Calculated properties

crystal, symmetry, theory, calculated bandgap energy [eV], measured
Bi2TeO6, "Cmce, #64", HSE, 2.84, -
ScBr2Cl, "C2/m, #12", HSE06+D3, 4.08, -
CaGa2S4, Fddd, r2SCANh, 3.88, band gap 4.2 eV (orthorhombic)
Sr3(BO3)As, "P63/mmc, #194", HSE, 2.81, -
Mg2NiTa2O8, "C2/c, #15", r²SCAN, 2.85, -
As2TeSe2, C2/m, HSE, 0.82, "As2TeSe2 (amorphous): optical gap 1.0 eV (298 K, glass; edge at 15% transmission, 0.178 cm thick (absorption about 8 cm-1), optical transmission)"
YMn2Ge2, "I4/mmm, #139", r²SCAN, 0.00, -
MgGaAlTe4, "I-4, #82", HSE, 2.15, -